Calculated properties

At the PET-MAD-S 1.6 (machine-learned potential) level, AlAgO₂ (I4̄2d) shows a relative energy vs. the P63/mmc polymorph of 79.55 meV/atom.